First-principles data

HSE06-D3(BJ)//r2SCAN+rVV10 run on H-terminated Si(111) (one H per surface Si atom), etch step (*Si)SiHCl2 + HF(g) → *SiH + SiHCl2F(g) (HF breaking the last Si-Si back bond), 1.15 nm² cell (remark: not checked against measurements) finished: E_ads = E(surface + reactant) − E(surface) − E(reactant) = -0.20 eV, overall reaction energy (isolated reactants to isolated products) = -0.76 eV, final-state energy relative to the separated reactants (products still adsorbed) = -1.06 eV, desorption energy E_des of the volatile product = 0.31 eV
RPBE//r2SCAN+rVV10 run on α-cristobalite SiO2(101) surface with 2.4 trimethylsiloxy groups/nm² and 2.4 OH/nm², etch step (*O)Si(CH3)3 + HCl(g) → (*O)SiCl(CH3)2 + CH4(g) (HCl replacing CH3), 1.63 nm² cell (remark: not checked against measurements) finished: E_ads of the reactant prior to reaction (more negative = stronger binding) = 0.10 eV, overall reaction energy, separated reactants to separated products = -1.18 eV, E(adsorbed products) − E(separated reactants) = -0.85 eV, desorption energy of the product molecule = -0.33 eV
HSE06-D3(BJ)//r2SCAN+rVV10 run on Si0.5Ge0.5(100)-(2×1), with one H on each dimer atom, etch step H2O2(g) → H2O (near the surface, with no covalent bond to it) + O (on the site's own Si and its neighbour Ge), with the surface's Si-Ge (the named bond) parted (the first reaction of H2O2 near the Si-Ge dimer bond of (*Ge)(*GeH)(*Si)SiH), at a site where one Si atom starts bonded to H at 1.49, Si at 2.36, Ge at 2.40, Ge at 2.45 Å, 1.22 nm² cell (remark: not checked against measurements; one random arrangement of the alloy) finished: E_ads of the reactant prior to reaction (more negative = stronger binding) = -0.22 eV, ΔE from the separated reactants to the product = -4.62 eV
HSE06-D3(BJ)//r2SCAN+rVV10 with a ωB97M-V cluster correction run on Ge(111):Cl, reaction SiH2Cl2(g) + Cl* → H* + SiHCl3(g) (exchange with a surface group; the two bonds swap partners) at a surface Ge atom, 1.25 nm² cell (remark: not checked against measurements) finished: adsorption energy before reaction, E(adsorbed) − E(separated) = -0.29 eV, reaction energy ΔE, separated reactants → separated products = -0.31 eV, reaction energy excluding product desorption (separated reactants to adsorbed products) = -0.68 eV, desorption energy E_des (gaseous product) = 0.37 eV